Compound & Space group & Case & Theory & Lowest optical phonon at the zone centre (negative if imaginary) [cm⁻¹] \\
\hline
MgAgAs-type ScAuSn & - & +3% [001] uniaxial strain, lateral dimensions fixed & PBE & 135.1 \\
AlN & - & sheet & r2SCAN+rVV10 & 440.0 \\
alpha-titanium & - & (0001)-plane biaxial strain: -1.6% & r2SCAN & 143.4 \\
Rb6InAlO6 & Cm & - & SevenNet-l3i5 (machine-learned potential) & 27.50 \\